DFT results

Al3As2PO12 in #5, uniaxial strain ∥ [001]: +0.8%; CHGNet 0.3.0 (machine-learned potential); strain-induced change in total energy 0.136 meV/atom; uniaxial normal stress (compression negative) 0.380 GPa